Q: What does LAK on r2SCAN geometries give for an O atom (bonded to 3 In and 1 Ga; 3.57 Å from the defect) at interstitial H (charge +1; as a hydroxyl; nearest metals Zn at 2.3 Å, Ga at 2.4 Å, In at 2.6 Å, Ga at 3.0 Å and In at 3.0 Å) in amorphous In-Ga-Zn oxide (In:Ga:Zn = 3:2:1) (remark: such values missed their lab check; a learned potential made the glass)?
A: The nuclear quadrupole coupling constant C_Q of ¹⁷O is 1.74 MHz.

Q: What does HSE06 on r2SCAN geometries give for an O atom (bonded to 2 Ga and 1 Zn; 2.58 Å from the defect) at an O vacancy with one H 2.8 Å away (charge -1; as H on metal; the missing O was bonded to 3 Ga; the metals nearest to the vacant site are Ga at 1.5 Å, Ga at 1.6 Å, Ga at 2.3 Å, Ga at 2.9 Å and Ga at 3.1 Å) in amorphous Ga-Zn-O with Ga:Zn = 5:1 (remark: such values missed their lab check; a learned potential made the glass; metals trap two of the electrons)?
A: The nuclear quadrupole coupling constant C_Q of ¹⁷O is 4.97 MHz.

Q: What does r²SCAN give for an O atom (bonded to 1 In, 1 Ga and 1 Zn; 2.84 Å from the defect) at an O vacancy holding one H (charge -1; as H on metal; the missing O was bonded to 2 Ga and 1 Zn; nearest metals Ga at 1.5 Å, Ga at 1.7 Å, Zn at 2.3 Å, Ga at 3.2 Å and Ga at 3.3 Å) in amorphous indium gallium zinc oxide with an atomic ratio of In:Ga:Zn = 1:3:2 (remark: such values missed their lab check; a learned potential made the glass; metals trap two of the electrons, and in HSE06 such forms are almost never as stable as charge +1)?
A: The nuclear quadrupole coupling constant C_Q of ¹⁷O is 5.41 MHz and the asymmetry parameter η of the electric field gradient tensor is 0.37.

Q: What does r²SCAN give for an O atom (bonded to 1 In and 2 Ga; to 2 In and 2 Ga without the defect; 2.78 Å from the defect) at an O vacancy with one H 3.3 Å away (charge -1; as H on metal; the missing O was bonded to 1 In and 2 Ga; the metals nearest to the vacant site are In at 1.5 Å, Ga at 1.7 Å, Ga at 2.7 Å, Ga at 3.5 Å and In at 3.7 Å) in amorphous In-Ga-O with In:Ga = 1:1 (remark: such values missed their lab check; a learned potential made the glass; metals trap two of the electrons, and in HSE06 such forms are almost never as stable as charge +1)?
A: The nuclear quadrupole coupling constant C_Q of ¹⁷O is 6.14 MHz and the asymmetry parameter η of the electric field gradient tensor is 0.08.